Simulation summary

| compound | system | method | remark | solution energy (taking up rock-salt BaO and giving off monoclinic HfO2) [eV per Ba] | change on doping in the vacuum-level step (face near the dopants minus far face) [eV] |
|---|---|---|---|---|---|
| a free-standing (101) film of 6 cation layers cut from tetragonal (P42/nmc) Hf0.5Zr0.5O2 | indexed on a 3.6 × 3.6 × 5.2 Å cell, Hf and Zr in alternate planes, bare, doped with 1 Ba for Hf and 1 O vacancy per 45 Å² cell, dopants in the outermost cation layer | r2SCAN+rVV10 | not checked against measurements; the doped film is only metastable | -1.888 | -1.23 |